Calculated properties

rev-vdW-DF2//r2SCAN+rVV10 predicts that the reaction [C4H10O3Si]H* + Hf(NMe2)4 → [C4H10O3Si]Hf(NMe2)3* + HNMe2 (Hf(NMe2)4 = tetrakis(dimethylamido)hafnium) at a full inhibitor layer of butyltrihydroxysilane (bound by Si(nBu)(OH)3 + OH* → SiC4H11O3* + H2O; 4.2 per nm²) on amorphous HfO2 with 6.7×10¹⁴ OH/cm² (1.19 nm² cell) (remark: not checked against measurements; one patch of a glass that a learned potential made; the reference layer relaxed to a lower form) has an energy of the transition state with respect to the separated reactants of -0.29 eV, an activation barrier from the adsorbed state of 0.38 eV, a reaction energy to the adsorbed products, relative to the separated reactants of -0.87 eV and a reaction energy including product desorption, relative to the separated reactants of -0.68 eV.